Calculated properties

| formula | space group | functional | result |
|---|---|---|---|
| NaLiB4O7 | Fdd2 | DFT (r2SCAN) | optical dielectric constant 2.50; vibrational part of the static dielectric constant 3.53; real part of the refractive index 1.58; Δn 0.055; optical reflectivity at photon energies below E_g 0.051; high-frequency polarizability α_∞ 9.51 Å³ per formula unit |
| Cu2MnO5 | P-1 | hybrid DFT (HSE06) | optical dielectric constant 8.84; real part of the refractive index 2.97; Δn 0.914; optical reflectivity at photon energies below E_g 0.247; high-frequency polarizability α_∞ 17.0 Å³ per formula unit |